First-principles data

CdBiS2Cl (space group C2/m), (100) surface, 12.7 Å film
functional: r2SCAN+D3(BJ)
surface energy: 0.57 J/m²

Ba2Pd3AgSb4 (space group P-4m2, #115), neutral Ba interstitial, supercell size: 30 atoms, reference: pure elements
functional: HSE06
remark: doubtful: it includes the strain energy of another functional's geometry
formation energy: 3.02 eV

indium antimonide (InSb) (space group P4_2/mnm, #136), (001) slab, 11.6-Å-thick slab
functional: r2SCAN
surface energy: 0.39 J/m²

In2Ga3PSb4(11-20) surface (space group R3m, #160), 6.5-Å-thick slab
functional: HSE12s+SOC
electron affinity: 4.48 eV